Calculated properties

With r2SCAN meta-GGA, we obtain for interstitial Cu at the perfect screw dislocation in CdTe (F-43m) (Burgers vector 1/2⟨110⟩, line along ⟨110⟩, core structure: shuffle set, in the middle of a six-membered ring, one defect per 18.5 Å of line) a distance from Cu to its nearest atom (in the bulk, charge +1) of 2.64 Å and a Löwdin charge of Cu (in the bulk, charge +1) of 0.50 e.